Calculated properties

Within HSE06-D3(BJ)//r²SCAN+rVV10 with a ωB97M-V cluster correction, the reaction N-SiH3* + N2H4 → N-SiH2(NHNH2)* + H2 (co-reactant's ligand exchange; following N-H* + SiH3(NiPr2) → N-SiH3* + HNiPr2; the grafted Si is bonded to one NH of the surface) on β-Si3N4(0001) with 6.0 NH2 and 6.0 NH per nm² (1.50 nm² cell) (remark: r2SCAN+rVV10 missed its lab check on barriers; a higher saddle may lie on the way; the saddle covers only a later part of the step; the saddle covers only part of the step) is found to have a reverse activation barrier Ea,r with respect to the adsorbed products of 1.59 eV.